| formula | space group | case | functional | remark | result |
|---|---|---|---|---|---|
| HfZr3NbN5 | Cm | O substituting for N (site 5 of 5), 1 in 15 | r²SCAN | - | a 5.576 Å; lattice parameter b 3.218 Å; c 13.20 Å; mean distance between the dopant and its 6 nearest neighbours 2.380 Å; ΔV_atom/V_atom 0.385 % |
| Ba3Pt7Ga2 | C2/m | (100) surface, 4.6 Å film | SOGGA | doubtful: it includes the strain energy of another functional's geometry | surface formation energy 1.15 J m⁻² |
| Al5Cu3Ir2 | #12 | neutral Vac_Al (next to 5 Al, 4 Cu and 2 Ir), 30-atom supercell, referenced to the pure elements | r²SCAN | - | defect formation energy 2.63 eV |
| Cu2UBa2S5 | #12 | neutral Vac_Cu, periodic cell with 30 atoms | PBEsol | - | total magnetic moment per cell 5 μ_B; largest local spin magnetic moment μ_spin 1.570 μ_B |
| vanadium ditelluride (VTe2) | #160 | - | SevenNet-0 (machine-learned potential) | doubtful: it includes the strain energy of another functional's geometry | ΔH_f -0.31 eV atom⁻¹ |
| TaTi3C2N2 | #166 | neutral Vac_Ta, 32-atom supercell, referenced to the pure elements | PET-OMAD-S (machine-learned potential) | - | defect formation energy 5.89 eV |
| Al3Ag2(10-11) | #166 | thickness t = 5.1 Å | PBEsol | - | computed band gap 0.00 eV |
| Sn4Au | - | film, in (010) orientation,, thickness ≈ 12 Å, Sb substituted for the outermost Sn | LDA | - | work function 4.50 eV |